[r2SCAN+rVV10 shifted to the HSE06 gap] cubic CsPbCl3 in Pm-3m: coefficient of direct absorption for 589 nm light = 0.00 per μm, maximum theoretical PV efficiency for a 0.5-micrometer-thick absorber (direct absorption only) = 8.9 %
[r2SCAN shifted to the HSE06 gap] O6 Pm1 Ra2 Ru1 in Fm-3m, No. 225: coefficient of direct absorption for 589 nm light = 0.00 per μm, maximum theoretical PV efficiency for a 0.5-micrometer-thick absorber (direct absorption only) = 6.7 %
[r2SCAN shifted to the HSE06 gap] Cr4 Mn1 S8 Zn1 in F-43m, No. 216: coefficient of direct absorption for 589 nm light = 0.58 per μm, maximum theoretical PV efficiency for a 0.5-micrometer-thick absorber (direct absorption only) = 16.6 %
[r2SCAN shifted to the HSE06 gap+SOC] KHgTlTe in F-43m: coefficient of direct absorption for 589 nm light = 31 per μm, maximum theoretical PV efficiency for a 0.5-micrometer-thick absorber (direct absorption only) = 32.2 %
[r2SCAN shifted to the HSE06 gap] Ba2 Ga1 O6 Sb1 in Fm-3m, No. 225: coefficient of direct absorption for 589 nm light = 0.00 per μm, maximum theoretical PV efficiency for a 0.5-micrometer-thick absorber (direct absorption only) = 9.4 %
[r2SCAN shifted to the HSE06 gap] Ba2 O6 Pd1 Ti1 in Fm-3m, No. 225: coefficient of direct absorption for 589 nm light = 0.35 per μm, maximum theoretical PV efficiency for a 0.5-micrometer-thick absorber (direct absorption only) = 19.6 %
[r2SCAN shifted to the HSE06 gap] RhAsTe in P213: coefficient of direct absorption for 589 nm light = 43 per μm, maximum theoretical PV efficiency for a 0.5-micrometer-thick absorber (direct absorption only) = 22.0 %
[r2SCAN shifted to the HSE06 gap] Al1 As8 Ga7 in F-43m, No. 216: coefficient of direct absorption for 589 nm light = 3.7 per μm, maximum theoretical PV efficiency for a 0.5-micrometer-thick absorber (direct absorption only) = 29.5 %